Simulation summary

Crystal	Space group	Case	Functional	Median free path (heat carriers) [nm]	Median speed (heat carriers) [km/s]	Median lifetime (heat carriers) [ps]
YAlTiO<sub>5</sub>	No. 55	temperature: 600 K	DFT-r2SCAN	13	3.9	3.1
Mg<sub>2</sub>ZnO<sub>3</sub>	No. 164	temperature: 600 K	DFT-r2SCAN	4.1	4.1	1.0
MgHgSn2P4	I-4	at 300 K	r²SCAN+rVV10	140	1.8	50
Ca<sub>2</sub>MnTiO<sub>6</sub>	No. 14	temperature: 600 K	r²SCAN+U	12	4.3	3.0
monoclinic silicon pyrophosphate	-	temperature: 600 K	DFT-r2SCAN	5.2	3.4	1.5
Cu2B2SeS3	C2	at 300 K	DFT-r2SCAN	190	3.5	44
Ca<sub>2</sub>TaMoO<sub>6</sub>	No. 14	temperature: 300 K	r²SCAN+U	43	3.3	11
Ca<sub>4</sub>SbNTe	No. 63	temperature: 300 K	r²SCAN+rVV10	44	2.5	14
1T-PtSe2	P-3m1	at 600 K	r²SCAN+rVV10	40	2.4	13
Zn<sub>4</sub>MnSe<sub>4</sub>S	No. 44	temperature: 300 K	DFT-r2SCAN	210	2.3	83
SnGeOF2	C2/m	at 300 K	r²SCAN+rVV10	12	1.7	6.7
Sr2YOsO6	P21/c	at 600 K	DFT-r2SCAN	12	2.9	4.1
Ba2PbO3	P-1	at 300 K	DFT-r2SCAN	22	1.6	12
BaTi2O5	Pnma	at 300 K	DFT-r2SCAN	26	2.9	8.4
Sm<sub>3</sub>(BO<sub>3</sub>)S<sub>3</sub>	No. 2	temperature: 300 K	DFT-r2SCAN	45	2.7	15
Fe<sub>3</sub>B<sub>7</sub>O<sub>14</sub>	No. 9	temperature: 600 K	r²SCAN+U	43	4.6	8.0